| Crystal | Symmetry | Method | Calculated VBM–CBM gap [eV] |
|---|---|---|---|
| RuCuNiAl3 | P3m1 | HSE12s | 0.00 |
| HgZn4Te3S2 | P1, No. 1 | GGA-PBEsol | 0.83 |